compound, space group, system, functional, remark, result
SiH3 on Mo(321) with 6.3 preadsorbed Br atoms per nm², -, 1.11 nm² cell, rev-vdW-DF2, "the layer rearranges into a higher form than its reference, and a lower one may exist", shortest bond from adsorbate Si to surface Mo 2.52 Å; shortest bond from adsorbate H to surface Mo 1.85 Å; longest Si-H bond length within the adsorbate 1.69 Å
cubic boron nitride, -, "complex formed by interstitial hydrogen and the boron vacancy (H_i–V_B), charge -2, C3v symmetry", DFT-r2SCAN, -, bond length H-N (at the defect) 1.052 Å; distance H···N (to the nearest acceptor that the defect's H faces) 1.953 Å; net spin moment 0 μB
solid Sr(diglyme)(C2H12B2N)2 (C2H12B2N has SMILES [BH3-][N+]([BH3-])(C)C), -, "molecular crystal, space group Pnma, 4 formula units per primitive cell, hypothetical packing copied from the Ca analogue", r2SCAN+rVV10//rev-vdW-DF2, the same calculation in rev-vdW-DF2 missed its lab check on differences between like compounds, static sublimation energy (no vibrations) 146.0 kJ/mol; sublimation enthalpy at 298 K (estimated as the static energy minus 2RT) 141.0 kJ/mol
reaction ScCp2* → Sc(cyclo[CCHCHCHCH])(Cp)* + H* on Sc/Si-terminated ScSi(010) (axes c < a < b), -, -, RPBE//rev-vdW-DF2, -, activation barrier from the adsorbed reactant 0.77 eV
[Ce(C6H4O2)2(H2O)4]⁻(aq), -, "distorted dodecahedral, doublet, ligand bound by 4 phenolic O; ligand, in any protonation state: catecholate", ωB97M-V/SMD//B3LYP-D4 with no outer waters, -, HOMO energy -7.055 eV; LUMO energy (may be a diffuse state) 0.542 eV; continuum solvation energy -318.6 kJ/mol; dipole moment (about the center of mass) 10.22 D
second intermediate in the aqueous cleavage of the Si-O bond of SiF3-OAl(OH)3⁻ (a cluster model of a silicate of Al) by HF, -, "3 further explicit waters, etchant at 1 mol/L, associative path; at this point: adduct", B3LYP-D4/C-PCM, -, Si-O distance (bond to the leaving group) 1.694 Å
amorphous SiO2 with 4.1 OH per nm², -, "band of the Si-O stretch of OH bonded to Si (mixed with the motion of the slab's own bonds; the higher in wavenumber of 2 such; 4 modes per cell) at the reacting site before the step O-H* + O-MoOCl3* → (O)2MoOCl2* + HCl (earlier: MoOCl4 binds at O-H and loses Cl as HCl), 1.5 nm² cell", DFT-PBEsol, "not checked against measurements; one small patch, and a learned potential made the glass; rough, from few k-points", "infrared intensity (per cell, summed over both in-plane directions) 330 km/mol"
aluminum arsenide (AlAs), -, "oxygen dopant on an arsenic site (OAs), net spin 0 μB at charge +1 and 1 μB at charge 0", HISS, "such barriers missed their lab check, and real ones can be far lower", classical capture barrier from the configuration-coordinate curves (hole capture at charge 0) 0.71 eV; Marcus capture barrier (hole capture at charge 0) 0.66 eV
amorphous 2:1:3 indium-gallium-zinc oxide, -, "O atom (bonded to 1 In, 1 Ga and 2 Zn; 3.71 Å from the defect) at interstitial H (charge -1; as H on metal; nearest metals In at 1.9 Å, In at 2.5 Å, In at 2.5 Å, Zn at 2.5 Å and Ga at 2.7 Å)", DFT-r2SCAN, "not checked against measurements; a learned potential made the glass; usually not the lowest form at this charge; without the cell's charged background, about 0.2 eV higher per unit of positive charge; with the core hole its sign may differ", initial-state O 1s binding-energy shift (relative to its element's mean in the defect-free film) 0.29 eV; initial-state O 1s binding-energy shift (relative to the same atom without the defect) -0.10 eV
In-Ga-O in the amorphous phase (In:Ga at. ratio 1:1), -, "In atom (bonded to 6 O; 3.36 Å from the defect) at interstitial H (charge +1; as a hydroxyl; nearest metals In at 2.6 Å, In at 2.6 Å, In at 3.0 Å, In at 3.4 Å and In at 3.4 Å)", HSE06 on r2SCAN geometries, "such values missed their lab check, which had only other elements; a learned potential made the glass; the sign means little, as η is near 1", quadrupole coupling C_Q of ¹¹⁵In 151 MHz
gallium nitride (GaN), -, "lanthanum dopant on a gallium site (LaGa), charge +1, 1 unpaired electron, no free-carrier scattering, 1e20 defects/cm³", r2SCAN + T-matrix and Boltzmann transport, "this method missed its lab check on dopants that give free carriers; the defect's scattering is probably a little low; leaves out scattering by the defect's spin or reorientation; rough, as its electronic state depends on the k-points; sensitive to a small gap between the defect's levels", mean phonon-defect scattering rate (1 THz) 1.7 ns⁻¹; mean phonon-defect scattering rate (1.5 THz) 150 ns⁻¹; mean phonon-defect scattering rate (2 THz) 75 ns⁻¹; mean phonon-defect scattering rate (3 THz) 100 ns⁻¹; mean phonon-defect scattering rate (4 THz) 56 ns⁻¹; mean phonon-defect scattering rate (6 THz) 63 ns⁻¹
α-PbO2-type TiO2 with 3 Sb for Ti and 1 Li for Ti in 16 formula units, -, "lowest arrangement found, stress-free, space group C2", r2SCAN+rVV10, not checked against measurements; the α-PbO2-type cell's phonons weren't tested, mean bond length of Ti 1.939 Å; effective coordination number of Ti 5.5; mean bond length of Sb 1.980 Å; effective coordination number of Sb 6; mean bond length of Li 2.076 Å; effective coordination number of Li 5.6
In-Zn-O in the amorphous phase (In:Zn at. ratio 1:5), -, "Zn atom (bonded to 4 O at 1.91 to 2.03 Å) (the 3rd highest in coupling of 3 such), defect-free, quenched sample 4", r2SCAN with semicore states, such values missed their lab check; a learned potential made the glass, quadrupole coupling C_Q of ⁶⁷Zn -19.4 MHz
"single Sb adatom on hydroxylated monoclinic HfO2(-111), with 2.3 terminal OH and 2.3 bridging OH per nm²", -, unreacted with the surface, DFT-PBEsol, the same calculation in r2SCAN+rVV10 missed its lab check, binding energy against the free atom (positive if bound) 0.90 eV
solid Au(C9H18N2)(hmds) (C9H18N2 has SMILES CC(C)N1[C-]=[N+](C(C)C)CC1), -, "molecular crystal, space group C2/c, 2 formula units per primitive cell", PBE0-D4//rev-vdW-DF2, the same calculation in rev-vdW-DF2 missed its lab check on differences between like compounds, sublimation enthalpy at 298 K 126.9 kJ/mol
reaction of HF with SiH3(NH2) in water to give SiH2F(NH2) and H2, -, "undissociated molecules at 1 mol/L in pure water, no explicit solvent", r2SCAN-D4/SMD//B3LYP-D4, checked against only a few measurements; the continuum hydrates HF too weakly, Gibbs energy of reaction at 25 °C -127.0 kJ/mol
splitting of chemisorbed AlF2 into adsorbed AlF and a fluorine adatom on Al-terminated Ni2Al3(10-11), -, -, rev-vdW-DF2, this method missed its lab check, activation barrier from the adsorbed reactant 0.44 eV
clean Ge(100)-p(2×2) with buckled dimers, -, "one impact of a neutral 15 eV Ar atom, incident along the normal, aimed at a point 0.1 Å from the highest Ge atom, on a line that passes 0.10 Å from Ge at the top and 1.87 Å from Ge 1.6 Å below the top, slab at 0 K, at the moment of the greatest force on the projectile", DFT-r2SCAN, "not checked against measurements; one trajectory, not a mean", potential energy (relative to the slab at rest and the projectile far away) 9.46 eV
near-interface N_O plus F in an a-HfO2/a-In2O3 stack, -, 2.3 Å into the amorphous In2O3 from interface 1, HISS, one site in one model; the glass itself may hold the carrier; includes a wider rearrangement of the stack; the same calculation in HSE06 missed its lab check, transition level above valence band of amorphous In2O3 (+4/+3) 2.06 eV
zinc selenide (ZnSe), F-43m, "in tension along [111], other stresses relaxed", DFT-r2SCAN, -, distance between the Zn-Se neighbours that the load stretches most (at 0% tensile strain) 2.454 Å; distance between the Zn-Se neighbours that the load stretches most (at 1% tensile strain) 2.466 Å; distance between the Zn-Se neighbours that the load stretches most (at 2.5% tensile strain) 2.484 Å; distance between the Zn-Se neighbours that the load stretches most (at 5% tensile strain) 2.522 Å; distance between the Zn-Se neighbours that the load stretches most (at 7.5% tensile strain) 2.567 Å; distance between the Zn-Se neighbours that the load stretches most (at 10% tensile strain) 2.624 Å
the reaction Ru(Cp)* → Ru(cyclo[CCHCHCHCH])* + H* on Ru(0001), -, -, harmonic transition-state theory on optB88-vdW//rev-vdW-DF2, "the same calculation in rev-vdW-DF2 missed its lab check on barriers; an adsorbate's ring lies on the surface, and has nearly left its metal", "log10 of the backward rate constant in s⁻¹ (300 °C, per site at unit coverages) 3.8"
reaction Me-amd* → CH3NC(CH3)NCH2* + H* on Al-terminated NiAl(100), -, "Me-amd: N,N'-dimethylacetamidinate", harmonic transition-state theory on rev-vdW-DF2, this method missed its lab check on barriers, "log10 of the forward rate constant in s⁻¹ (200 °C) 6.8; log10 of the forward rate constant in s⁻¹ (300 °C) 7.8; log10 of the forward rate constant in s⁻¹ (400 °C) 8.5; log10 of the backward rate constant in s⁻¹ (300 °C, per site at unit coverages) 4.5"
half-reaction [VF5(OH)]⁻(aq) + e⁻ ⇌ [VF5(OH)]²⁻(aq), -, -, PBE0-D3(BJ)/SMD//B3LYP-D4 with no outer waters and a literature proton hydration energy, the same calculation in ωB97M-V/SMD missed its lab check; the method's mean absolute error on like measurements is 0.38 V, standard reduction potential vs SHE 1.33 V
acid hydrolysis of the Si-O bond in the Si(CH2CH2CF3)(CH3)2-OSiH3 cluster model of a silylated oxide or low-k film by H3O⁺ in aqueous solution, -, "3 further explicit waters, etchant at 1 mol/L, associative path", ωB97M-V/SMD//B3LYP-D4, "this method missed its lab check; the change with temperature is unreliable; probably too high, as the hydronium must stay beside the bond", "Gibbs energy barrier at 80 °C (largest rise from the reactants or any minimum reached first) 108.4 kJ/mol; log10 of the Eyring rate per bond in s⁻¹ (80 °C, 1 mol/L of etchant) -3.2; Gibbs energy barrier at 160 °C (largest rise from the reactants or any minimum reached first) 124.0 kJ/mol; log10 of the Eyring rate per bond in s⁻¹ (160 °C, 1 mol/L of etchant) -2.0"
amorphous ZrSiO4, -, "one H2 molecule, at one cell's bottleneck, in a ring of 2 Zr, 3 Si and 5 O atoms, centred 1.96 Å from the nearest atom of the undisturbed glass, closest contact H to O 2.12 Å", r2SCAN+rVV10, a learned potential made the glass, length of the hop over the barrier 4.9 Å; largest net move of an atom of the glass in the hop over the barrier 0.1 Å; barrier of that single hop from its shallower side (at coarser settings) 0.85 eV; barrier of that single hop from its deeper side (at coarser settings) 0.92 eV
dimolybdenum carbide (Mo2C), Pbcn, "interstitial fluorine (F_i), most stable site, F taken from F2 gas", r2SCAN+rVV10 on rescaled r2SCAN geometries, not checked against measurements, solution energy (without zero-point energy) 0.26 eV; solution energy (with zero-point energy from r2SCAN) 0.28 eV
"hydroxylated monoclinic-phase ZrO2 (-111), bridging OH density 4.5 per nm²", -, "ordered monolayer of the silanetriol C4H12O3Si (O-H* + R-Si(OH)3 → O-Si(OH)2R* + H2O, R = butyl), 4.51 molecules per nm², 2 per cell", r2SCAN+rVV10 on rev-vdW-DF2 geometries, not checked against measurements; the silanes aren't cross-linked; includes a rearrangement of the surface, "reaction energy per molecule (from the uncoated surface and the gas, negative if favourable) -1.41 eV"
amorphous TiO2, -, "one N2 molecule, at one cell's lowest site, centred 2.21 Å from the nearest atom of the undisturbed glass, closest contact N to O 2.34 Å", r2SCAN+rVV10, not checked against measurements; a learned potential made the glass, "solution energy (from the free gas, negative if bound) 1.07 eV; zero-point correction to the solution energy 0.07 eV"
CH3(ads) → CH2(ads) + H(ads) on CoSi2(110) with mixed Co/Si termination, -, -, harmonic transition-state theory on optB88-vdW//rev-vdW-DF2, the same calculation in rev-vdW-DF2 missed its lab check on barriers, "log10 of the forward rate constant in s⁻¹ (200 °C) 6.3; log10 of the forward rate constant in s⁻¹ (300 °C) 7.4; log10 of the forward rate constant in s⁻¹ (400 °C) 8.2; log10 of the backward rate constant in s⁻¹ (300 °C, per site at unit coverages) 7.0"
pristine copper (110) surface, -, "one impact of a neutral 25 eV Ar atom, incident along the normal, on a line that passes 1.25 Å from Cu at the top and 1.01 Å from Cu 1.1 Å below the top, slab at 0 K, at the moment of the greatest force on the projectile", RPBE on r2SCAN geometries, "not checked against measurements; one trajectory, not a mean", potential energy (relative to the slab at rest and the projectile far away) 14.16 eV
amorphous 1:1:2 indium-gallium-zinc oxide, -, hydroxyl's O at interstitial H (charge +1), LAK on r2SCAN geometries, such values missed their lab check; a learned potential made the glass; some sites include a lasting rearrangement of the glass, "size of the quadrupole coupling C_Q of ¹⁷O (mean over the 3 sites where it's bonded to 1 In and 1 Ga) 6.31 MHz; size of the quadrupole coupling C_Q of ¹⁷O (mean over the 3 sites where it's bonded to 1 In, 1 Ga and 1 Zn) 5.53 MHz; size of the quadrupole coupling C_Q of ¹⁷O (mean over the 9 sites where it's bonded to 1 In and 2 Zn) 5.21 MHz; size of the quadrupole coupling C_Q of ¹⁷O (mean over the 3 sites where it's bonded to 3 Zn) 5.91 MHz"
amorphous 3:2:1 indium-gallium-zinc oxide, -, "Ga atom (bonded to 4 O; 3.34 Å from the defect) at interstitial H (charge -1; as H on metal; nearest metals In at 1.8 Å, In at 1.9 Å, In at 2.7 Å, In at 3.0 Å and Zn at 3.2 Å)", HSE06 on r2SCAN geometries, such values missed their lab check; a learned potential made the glass; usually not the lowest form at this charge, quadrupole coupling C_Q of ⁷¹Ga 19.0 MHz